DFT results

| crystal | case | method | remark | result |
|---|---|---|---|---|
| H-passivated Si0.5Ge0.5(100)-2×1 surface with one H atom per dimer atom | band of the Si-H stretch of SiH bonded to three Ge (mixed with the Si-H stretch of SiH bonded to two Ge and Si; one mode per cell), 1.2 nm² cell | r2SCAN+rVV10 | one random arrangement of the alloy | ⟨d⟩ of the stretching bonds 1.492 Å; axial component of the bond's Cartesian interatomic force constant 16.3 eV/Å²; fraction of the band's vibrational character from the assigned motion 60 % |
| am-SiO2 with a surface F concentration of 4.1 at./nm² | N atom (bonded to 2 C, and to Si of the surface) of intact adsorbed pyridine, coverage 0.69 per nm² | r2SCAN ΔSCF on r2SCAN+rVV10 geometries | not checked against measurements; one small patch, and a learned potential made the glass; the surface is metastable, as it has a lower form | core-level N 1s binding-energy shift (relative to N bonded to 2 C in gaseous pyridine) 1.62 eV; initial-state part of the N 1s shift (relative to N bonded to 2 C in gaseous pyridine) 2.59 eV; final-state (screening) part of the N 1s shift (relative to N bonded to 2 C in gaseous pyridine) -0.97 eV |
| interstitial Cu in amorphous MgSiO3 | mean over cells' lowest sites | r2SCAN+rVV10 on r2SCAN geometries | not checked against measurements; a learned potential made the glass | ε(2+/+) − Ev 0.34 eV; ε(+/-) − Ev 3.43 eV |
| the reaction RhCp(CO)2* + O* → Rh(CO)2* + cyclo[CH(O)CHCHCHCH]* on Rh(111) precovered with 10.2 O per nm² | 1.57 nm² cell | harmonic transition-state theory on r2SCAN+rVV10//rev-vdW-DF2 | the same calculation in rev-vdW-DF2 missed its lab check on clean surfaces' barriers; the barrier may be far too high, as the path may not begin at the reactant's lowest pose; the layer rearranges into a higher form than its reference, and a lower one may exist; the barrier may be too low, as DFT didn't follow the whole path; only an estimate, as no saddle converged; the slab's lower magnetic state isn't used; may be too fast, as any rise to the separated fragments isn't counted | base-10 logarithm of the per-site forward rate constant in s⁻¹ at 200 °C and unit coverages -22.3; base-10 logarithm of the per-site forward rate constant in s⁻¹ at 300 °C and unit coverages -15.9; base-10 logarithm of the per-site forward rate constant in s⁻¹ at 400 °C and unit coverages -11.4 |
| polar orthorhombic (Pca2_1) HfO2, Y on 12.5% of cation sites, Ge on 6.25% of cation sites, compensating O vacancies on 3.12% of O sites | stress-free, one quasi-random Hf26Y4Ge2O62 cell, uniform polarization reversal with the polar and spacer layers swapping roles | r2SCAN+rVV10 | - | cell volume per cation at the saddle point 33.91 Å^3; calculated electronic band gap (at the transition state) 4.25 eV |
| an isolated pair of neutral C and Ar atoms | lowest electronic state found, the interaction energy over the bare nuclei's repulsion | scalar-relativistic r2SCAN | not checked against measurements | screening function at r = 0.1 Å 0.524; screening function at r = 0.125 Å 0.462; screening function at r = 0.15 Å 0.411; screening function at r = 0.2 Å 0.331; screening function at r = 0.25 Å 0.266; screening function at r = 0.3 Å 0.213 |
| Si-O bond-breaking step in wet etching of SiO2 (modeled by the Si(OSiH3)3-OSiH3 cluster) by liquid water | 3 further explicit waters, in pure water, associative path | r2SCAN-D4/SMD//B3LYP-D4 | this method missed its lab check | complexation free energy at 25 °C (reactant complex minus separated reactants) 27.5 kJ mol⁻¹; Gibbs free energy of the first intermediate (adduct) relative to the separated reactants at 25 °C 58.7 kJ mol⁻¹; ΔG(IM2) relative to isolated reactants (adduct, T = 25 °C) 79.2 kJ mol⁻¹; ΔG(separated reactants → product complex) at 25 °C 26.3 kJ mol⁻¹ |
| SiO_ads → O_ads + Si_ads on the (10-15) surface of ruthenium | - | rev-vdW-DF2 | the saddle has no imaginary mode on a rigid slab | dTS(O-Si), breaking bond 2.89 Å; net Bader charge on the adsorbate in the activated complex -0.42 e; ZPE difference between transition state and initial state -0.03 eV |
| (0001) face of bare cobalt | ordered monolayer of the phosphonic acid C12H27O3P (R-PO(OH)2 → RPO3* + H2, R = dodecyl), 4.76 molecules per nm², 1 per cell | BEEF-vdW on rev-vdW-DF2 geometries | not checked against measurements | grafting energy per molecule from the vapour onto the ungrafted surface (favourable when negative) -1.62 eV; substrate workfunction (WF) before SAM deposition 5.13 eV |
| amorphous HfO2 film on amorphous Al2O3 | Al atom (bonded to 5 O at 1.79 to 2.19 Å; 1.7 Å from the defect's centre; 2.0 Å into the amorphous Al2O3 from the interface) at an O vacancy (charge +2; 0.3 Å into the amorphous Al2O3 from the interface) in a stack | HSE06 ΔSCF | atoms' shifts narrowly missed their lab check; one small model of the interface; includes a wider rearrangement of the stack; atoms move off their sites; the defect has rebonded away from its first site; the frozen core made Al's shifts 12% off in test molecules | Al 2p binding energy shift relative to the average inside the defect-free amorphous Al2O3 0.64 eV |
| amorphous Si3N4 with 4.3 NH2 and 4.3 NH per nm² | reaction RuCpEt(CO)2 → RuC9H10O2* (in which the surface's Si-N bond parts; RuCpEt(CO)2 = dicarbonyl(cyclopentadienyl)(ethyl)ruthenium) at a full inhibitor layer of acetic acid (bound by AcOH + NH2* → C2H3O2* + NH3; 4.3 per nm²), 1.16 nm² cell, gas at 10 Pa | transition-state theory on r2SCAN+rVV10 | not checked against measurements; its edge-sharing tetrahedra may be unusually reactive; one patch of a glass that a learned potential made; the slab has a lower form; with estimated vibrations | Arrhenius parameter Ea for the rate constant from the adsorbed state at 250 °C 1.67 eV; log10 A (s⁻¹), reaction from the adsorbed state, 250 °C 10.3; base-10 logarithm of the unimolecular rate constant from the adsorbed state in s⁻¹ at 250 °C -5.8; common logarithm of the rate coefficient for the reverse process (per second) at 250 °C -1.1; log10 of the forward rate per site in s⁻¹ at 250 °C, ignoring the reverse reaction -12.6 |
| beta-SiC | substitutional zirconium on the carbon site (ZrC), charge +2, Zr relaxed off the site, like an interstitial beside a vacancy, no free-carrier scattering, 1e20 defects/cm³ | HSE06 (partly with r2SCAN force constants) + T-matrix and Boltzmann transport | the same calculation in r2SCAN missed its lab check on dopants that give free carriers; the defect's scattering is probably a little low; may not be converged in the phonon mesh; from a small supercell, whose images affect the defect strongly | lattice thermal conductivity reduction at room temperature 71 %; increase in thermal resistivity at room temperature 4.4 m K/kW |
| H_O (one H on an O site) in amorphous In-Ga-Zn oxide with In:Ga:Zn = 1:2:1 | - | HSE06 hybrid DFT | a learned potential made the glass; not checked against measurements; in r2SCAN it would probably ionise first at some sites | standard deviation over sites of the lowest single-hop barrier, charge +1, from H on metal to a hydroxyl 0.29 eV; σ of the lowest single-hop Em over sites (H transfer from metal to metal, charge +1) 0.45 eV |
| gaseous SiMe2(nPr)⁺ | singlet, cation of: dimethyl(propyl)silicon | ωB97X-D3(BJ) | - | smallest silicon–carbon internuclear separation (central atom to ligand) 1.828 Å; maximum centre-to-ligand Si–C distance 1.840 Å; smallest angle between two Si–C bonds at the same Si atom 119 degrees; largest angle subtended at Si by two C atoms 122 degrees |
| gaseous RuO2F⁻ | singlet, anion of: fluorodioxoruthenium | ωB97X-D3(BJ) | - | ω_harm (mode 1 of 6, numbered by increasing wavenumber) 178 cm-1; ω_harm (mode 2 of 6, numbered by increasing wavenumber) 219 cm-1; ω_harm (mode 3 of 6, numbered by increasing wavenumber) 224 cm-1; ω_harm (mode 4 of 6, numbered by increasing wavenumber) 519 cm-1; ω_harm (mode 5 of 6, numbered by increasing wavenumber) 938 cm-1; ω_harm (mode 6 of 6, numbered by increasing wavenumber) 953 cm-1 |
| oxygen interstitial (O_i) in low-density amorphous InGaZnO4, density 5.24 g/cc | at a site where it rests at charge 0 as a peroxide ion, with O bonded to Ga at 1.94 Å, Ga at 1.97 Å, and O bonded to Zn at 1.97 Å, In at 2.34 Å | DD-PBE0 | a learned potential made the glass; not checked against measurements, and a related check on crystals missed; a single hole may be bound too weakly; one site in one model; includes a lasting rearrangement of the glass | Ec − ε(0/-) 1.32 eV; Ec − ε(-/2-) 1.52 eV; ε(0/-) − Ev 2.58 eV; ε(-/2-) − Ev 2.39 eV |